According to r2SCAN+rVV10, tetragonal (P42/nmc) Hf0.5Zr0.5O2 with S on 1.56% of the anion sites (stress-free, one quasi-random Hf16Zr16O63S cell) (remark: this method missed its lab check; linear only in small fields; functionals disagree widely) has a one third of the trace of the static dielectric tensor at fixed strain of 69.9, a minimum principal static dielectric constant (clamped, constant strain) of 18.2, an intermediate principal low-frequency dielectric constant at constant strain, ionic plus electronic of 85.7 and a largest principal static dielectric constant at fixed strain of 105.7. According to HSE06, monoclinic (P21/c) HfO2 with La on 9.38% of the cation sites and V on 9.38% of the cation sites (stress-free, one quasi-random Hf26La3V3O64 cell) has a one third of the trace of the static dielectric tensor at fixed strain of 22.7, a minimum principal static dielectric constant (clamped, constant strain) of 17.6, an intermediate principal low-frequency dielectric constant at constant strain, ionic plus electronic of 23.5 and a largest principal static dielectric constant at fixed strain of 26.9.